Calculated properties

| crystal | space group | method | remark | bulk elastic modulus [GPa] |
|---|---|---|---|---|
| tetragonal ZrVGa | I4/mmm, no. 139 | PBEsol | - | 145 |
| Ag2LiRhH6 | P-3m1 | LDA | - | 46 |
| monoclinic YSc2AlN4 | Pm, no. 6 | PBEsol | - | 148 |
| monoclinic RbTlIn2Cl4 | P2/m, no. 10 | LDA | - | 27 |
| LiRhIn2 | Fm-3m | PET-OMAD-S (machine-learned potential) | - | 98 |
| tetragonal MgZnY4Sc2N2 | I4/mmm, no. 139 | HSE06 | - | 88 |
| orthorhombic CaLaIrCu | Amm2, no. 38 | PET-MAD-S 1.6 (machine-learned potential) | - | 60 |
| tetragonal Au2AgZn | P4mm, no. 99 | PET-MAD-S 1.6 (machine-learned potential) | doubtful: it relaxed to a cell whose proportions differ from the given one's by over 8% | 102 |